First-principles data

## MoTe2 [P-6m2], electrons
HSE06 + spin-orbit coupling results
Seebeck coefficient (1e+18 cm⁻³ doping, 900 K): -701 μV/K
Seebeck coefficient (1e+19 cm⁻³ doping, 900 K): -546 μV/K
Seebeck coefficient (1e+20 cm⁻³ doping, 900 K): -350 μV/K
Seebeck coefficient (1e+21 cm⁻³ doping, 900 K): -166 μV/K

## Cu2WTe4 [I-42m, #121], conduction-band electrons
r²SCAN + spin-orbit coupling results
remark: The undoped crystal's own electrons and holes change the coefficient by 10 μV/K or more up to 10¹⁸ per cm³ at 600 K and up to 10¹⁹ at 900 K, and the second set's often at heavier doping and lower temperature too. Those values, of which some even have their sign reversed, hang on the gap, and on giving electrons and holes the same relaxation time. r2SCAN usually makes a gap too narrow. HSE06 gives these bands a gap of 0.95 eV
Seebeck coefficient (1e+18 cm⁻³ doping, 900 K): 204 μV/K
Seebeck coefficient (1e+19 cm⁻³ doping, 900 K): -171 μV/K
Seebeck coefficient (1e+20 cm⁻³ doping, 900 K): -380 μV/K
Seebeck coefficient (1e+21 cm⁻³ doping, 900 K): -204 μV/K

## CuCoZrS4 [Imma], electrons
r²SCAN + spin-orbit coupling results
remark: The undoped crystal's own electrons and holes change the coefficient by 10 μV/K or more up to 10¹⁸ per cm³ at 300 K, up to 10²⁰ at 600 K and up to 10²⁰ at 900 K, and the second set's often at heavier doping and lower temperature too. Those values hang on the gap, and on giving electrons and holes the same relaxation time. r2SCAN usually makes a gap too narrow
Seebeck coefficient (1e+18 cm⁻³ doping, 900 K): -38 μV/K
Seebeck coefficient (1e+19 cm⁻³ doping, 900 K): -57 μV/K
Seebeck coefficient (1e+20 cm⁻³ doping, 900 K): -191 μV/K
Seebeck coefficient (1e+21 cm⁻³ doping, 900 K): -169 μV/K

## Ba6ZrO8 [Fm-3m, #225], hole carriers
HSE06 + spin-orbit coupling results
Seebeck coefficient (1e+18 cm⁻³ doping, 900 K): 825 μV/K
Seebeck coefficient (1e+19 cm⁻³ doping, 900 K): 627 μV/K
Seebeck coefficient (1e+20 cm⁻³ doping, 900 K): 429 μV/K
Seebeck coefficient (1e+21 cm⁻³ doping, 900 K): 235 μV/K

## BaGeB2S6 [P1, #1], conduction-band electrons
r²SCAN + spin-orbit coupling results
Seebeck coefficient (1e+18 cm⁻³ doping, 900 K): -749 μV/K
Seebeck coefficient (1e+19 cm⁻³ doping, 900 K): -551 μV/K
Seebeck coefficient (1e+20 cm⁻³ doping, 900 K): -353 μV/K
Seebeck coefficient (1e+21 cm⁻³ doping, 900 K): -158 μV/K

## CdZnTe2 [R3m, #160], conduction-band electrons
HSE06 + spin-orbit coupling results
Seebeck coefficient (1e+18 cm⁻³ doping, 900 K): -367 μV/K
Seebeck coefficient (1e+19 cm⁻³ doping, 900 K): -184 μV/K
Seebeck coefficient (1e+20 cm⁻³ doping, 900 K): -73 μV/K

## rhombohedral silver tantalate [R3c, #161], hole carriers
r²SCAN + spin-orbit coupling results
Seebeck coefficient (1e+18 cm⁻³ doping, 900 K): 886 μV/K
Seebeck coefficient (1e+19 cm⁻³ doping, 900 K): 688 μV/K
Seebeck coefficient (1e+20 cm⁻³ doping, 900 K): 489 μV/K
Seebeck coefficient (1e+21 cm⁻³ doping, 900 K): 292 μV/K

## Bi2Te2Se [P21/m, #11], conduction-band electrons
r²SCAN + spin-orbit coupling results
remark: The undoped crystal's own electrons and holes change the coefficient by 10 μV/K or more up to 10¹⁹ per cm³ at 300 K, up to 10²⁰ at 600 K and up to 10²⁰ at 900 K, and the second set's often at heavier doping and lower temperature too. Those values hang on the gap, and on giving electrons and holes the same relaxation time. r2SCAN usually makes a gap too narrow. HSE06 gives these bands a gap of 0.17 eV
Seebeck coefficient (1e+18 cm⁻³ doping, 900 K): -130 μV/K
Seebeck coefficient (1e+19 cm⁻³ doping, 900 K): -134 μV/K
Seebeck coefficient (1e+20 cm⁻³ doping, 900 K): -160 μV/K
Seebeck coefficient (1e+21 cm⁻³ doping, 900 K): -75 μV/K

## GeP7 [P21/c, #14], conduction-band electrons
HSE06 + spin-orbit coupling results
Seebeck coefficient (1e+18 cm⁻³ doping, 900 K): -661 μV/K
Seebeck coefficient (1e+19 cm⁻³ doping, 900 K): -505 μV/K
Seebeck coefficient (1e+20 cm⁻³ doping, 900 K): -310 μV/K
Seebeck coefficient (1e+21 cm⁻³ doping, 900 K): -132 μV/K

## potassium magnesium chloride (KMgCl3) [P4/mbm, #127], conduction-band electrons
r²SCAN + spin-orbit coupling results
Seebeck coefficient (1e+18 cm⁻³ doping, 900 K): -526 μV/K
Seebeck coefficient (1e+19 cm⁻³ doping, 900 K): -330 μV/K
Seebeck coefficient (1e+20 cm⁻³ doping, 900 K): -150 μV/K

## ZrVO4F [C2/m], holes
HSE06 + spin-orbit coupling results
remark: The holes are so heavy that they may hop rather than move in bands, which the calculation assumes
Seebeck coefficient (1e+18 cm⁻³ doping, 900 K): 814 μV/K
Seebeck coefficient (1e+19 cm⁻³ doping, 900 K): 616 μV/K
Seebeck coefficient (1e+20 cm⁻³ doping, 900 K): 417 μV/K
Seebeck coefficient (1e+21 cm⁻³ doping, 900 K): 214 μV/K

## BaSi(AsO4)2 [C2/m], electrons
r²SCAN + spin-orbit coupling results
Seebeck coefficient (1e+18 cm⁻³ doping, 900 K): -545 μV/K
Seebeck coefficient (1e+19 cm⁻³ doping, 900 K): -348 μV/K
Seebeck coefficient (1e+20 cm⁻³ doping, 900 K): -165 μV/K

## alpha-NaFeO2-type KBiSe2, conduction-band electrons
r²SCAN + spin-orbit coupling results
remark: The undoped crystal's own electrons and holes change the coefficient by 10 μV/K or more up to 10¹⁸ per cm³ at 900 K, and the second set's often at heavier doping and lower temperature too. Those values hang on the gap, and on giving electrons and holes the same relaxation time. r2SCAN usually makes a gap too narrow. HSE06 gives these bands a gap of 1.17 eV
Seebeck coefficient (1e+18 cm⁻³ doping, 900 K): -433 μV/K
Seebeck coefficient (1e+19 cm⁻³ doping, 900 K): -328 μV/K
Seebeck coefficient (1e+20 cm⁻³ doping, 900 K): -153 μV/K

## lanthanum yttrium oxide (LaYO3) [P21/m, #11], hole carriers
HSE06 + spin-orbit coupling results
Seebeck coefficient (1e+18 cm⁻³ doping, 900 K): 822 μV/K
Seebeck coefficient (1e+19 cm⁻³ doping, 900 K): 623 μV/K
Seebeck coefficient (1e+20 cm⁻³ doping, 900 K): 425 μV/K
Seebeck coefficient (1e+21 cm⁻³ doping, 900 K): 227 μV/K

## I-copper tungsten selenide, conduction-band electrons
r²SCAN + spin-orbit coupling results
remark: The undoped crystal's own electrons and holes change the coefficient by 10 μV/K or more up to 10¹⁸ per cm³ at 900 K, and the second set's often at heavier doping and lower temperature too. Those values hang on the gap, and on giving electrons and holes the same relaxation time. r2SCAN usually makes a gap too narrow. HSE06 gives these bands a gap of 1.89 eV
Seebeck coefficient (1e+18 cm⁻³ doping, 900 K): -725 μV/K
Seebeck coefficient (1e+19 cm⁻³ doping, 900 K): -617 μV/K
Seebeck coefficient (1e+20 cm⁻³ doping, 900 K): -420 μV/K
Seebeck coefficient (1e+21 cm⁻³ doping, 900 K): -225 μV/K

## barium pyrovanadate (Ba2V2O7) [C2/m, #12], conduction-band electrons
r²SCAN + spin-orbit coupling results
Seebeck coefficient (1e+18 cm⁻³ doping, 900 K): -820 μV/K
Seebeck coefficient (1e+19 cm⁻³ doping, 900 K): -622 μV/K
Seebeck coefficient (1e+20 cm⁻³ doping, 900 K): -424 μV/K
Seebeck coefficient (1e+21 cm⁻³ doping, 900 K): -224 μV/K

## W2MoSe4S2 [P3m1, #156], hole carriers
HSE06 + spin-orbit coupling results
Seebeck coefficient (1e+18 cm⁻³ doping, 900 K): 376 μV/K
Seebeck coefficient (1e+19 cm⁻³ doping, 900 K): 364 μV/K
Seebeck coefficient (1e+20 cm⁻³ doping, 900 K): 188 μV/K
Seebeck coefficient (1e+21 cm⁻³ doping, 900 K): 88 μV/K

## monoclinic ZrO2 [P21/c], holes
HSE06 + spin-orbit coupling results
Seebeck coefficient (1e+18 cm⁻³ doping, 900 K): 786 μV/K
Seebeck coefficient (1e+19 cm⁻³ doping, 900 K): 587 μV/K
Seebeck coefficient (1e+20 cm⁻³ doping, 900 K): 389 μV/K
Seebeck coefficient (1e+21 cm⁻³ doping, 900 K): 192 μV/K

## diindium pentatelluride (In2Te5) [C2/m, #12], conduction-band electrons
HSE06 + spin-orbit coupling results
Seebeck coefficient (1e+18 cm⁻³ doping, 900 K): -578 μV/K
Seebeck coefficient (1e+19 cm⁻³ doping, 900 K): -395 μV/K
Seebeck coefficient (1e+20 cm⁻³ doping, 900 K): -211 μV/K
Seebeck coefficient (1e+21 cm⁻³ doping, 900 K): -76 μV/K

## potassium orthosilicate (K4SiO4) [P21/c, #14], conduction-band electrons
HSE06 + spin-orbit coupling results
Seebeck coefficient (1e+18 cm⁻³ doping, 900 K): -545 μV/K
Seebeck coefficient (1e+19 cm⁻³ doping, 900 K): -349 μV/K
Seebeck coefficient (1e+20 cm⁻³ doping, 900 K): -165 μV/K

## tellurium dioxide (TeO2) [Pmc21, #26], conduction-band electrons
r²SCAN + spin-orbit coupling results
Seebeck coefficient (1e+18 cm⁻³ doping, 900 K): -760 μV/K
Seebeck coefficient (1e+19 cm⁻³ doping, 900 K): -562 μV/K
Seebeck coefficient (1e+20 cm⁻³ doping, 900 K): -364 μV/K
Seebeck coefficient (1e+21 cm⁻³ doping, 900 K): -176 μV/K

## CuNbS3 [Pnma, #62], conduction-band electrons
HSE06 + spin-orbit coupling results
Seebeck coefficient (1e+18 cm⁻³ doping, 900 K): -200 μV/K
Seebeck coefficient (1e+19 cm⁻³ doping, 900 K): -540 μV/K
Seebeck coefficient (1e+20 cm⁻³ doping, 900 K): -358 μV/K
Seebeck coefficient (1e+21 cm⁻³ doping, 900 K): -163 μV/K

## zirconium phosphite (Zr(HPO3)2) [P-3, #147], hole carriers
r²SCAN + spin-orbit coupling results
Seebeck coefficient (1e+18 cm⁻³ doping, 900 K): 777 μV/K
Seebeck coefficient (1e+19 cm⁻³ doping, 900 K): 579 μV/K
Seebeck coefficient (1e+20 cm⁻³ doping, 900 K): 381 μV/K
Seebeck coefficient (1e+21 cm⁻³ doping, 900 K): 186 μV/K

## AgAl5Te8 [P-42m, #111], hole carriers
r²SCAN + spin-orbit coupling results
remark: The undoped crystal's own electrons and holes change the coefficient by 10 μV/K or more up to 10¹⁸ per cm³ at 900 K, and the second set's often at heavier doping and lower temperature too. Those values hang on the gap, and on giving electrons and holes the same relaxation time. r2SCAN usually makes a gap too narrow. HSE06 gives these bands a gap of 1.63 eV
Seebeck coefficient (1e+18 cm⁻³ doping, 900 K): 709 μV/K
Seebeck coefficient (1e+19 cm⁻³ doping, 900 K): 526 μV/K
Seebeck coefficient (1e+20 cm⁻³ doping, 900 K): 328 μV/K
Seebeck coefficient (1e+21 cm⁻³ doping, 900 K): 132 μV/K